Simulation summary

HSE06 predicts that vacant O site near the boundary between non-crystalline ZrO<sub>2</sub> and non-crystalline Al<sub>2</sub>O<sub>3</sub> (5.2 Å into the amorphous Al2O3 from interface 1) (remark: one site in one model; a nearby site is lower; a lower state of another sort isn't counted; a lower structure may be missing; this method missed its lab check) has a (+2/0) charge transition level above the VBM of amorphous ZrO<sub>2</sub> of 2.58 eV.
r2SCAN gives an O vacancy near the interface of amorphous ZrO2 on amorphous SiO2 (5.7 Å into the amorphous ZrO2 from interface 2, at a site bonded to 3 Zr) (remark: one site in one model; a lower structure may be missing; the same calculation in HSE06 missed its lab check) a (+2/+1) charge transition level above the VBM of amorphous ZrO<sub>2</sub> of 2.76 eV.